Simulation summary

Ta$_{3}$Hf$_{2}$C$_{4}$N [I4/mmm] / DFT (r2SCAN) / magnetization M 0.00 μ_B/atom
AgNbCl6 [R-3] / r²SCAN+rVV10 / magnetization M 0.00 μ_B/atom
Ba$_{3}$As$_{6}$P$_{8}$ [C2/m] / DFT (r2SCAN) / magnetization M 0.00 μ_B/atom
B$_{3}$C$_{2}$N$_{3}$ [R3m] / DFT-PBE / magnetization M 0.00 μ_B/atom
NaLuSi2O4(OH)4 [P21] / r²SCAN+rVV10 / magnetization M 0.00 μ_B/atom
CuSrO$_{2}$ [P4$_{2}$/mmc] / r²SCAN+rVV10 / magnetization M 0.00 μ_B/atom
Bi$_{3}$CuZr$_{5}$ [P6$_{3}$/mcm] / DFT (r2SCAN) / magnetization M 0.00 μ_B/atom
SnZn$_{3}$BaN$_{4}$ [Cm] / DFT (r2SCAN) / magnetization M 0.00 μ_B/atom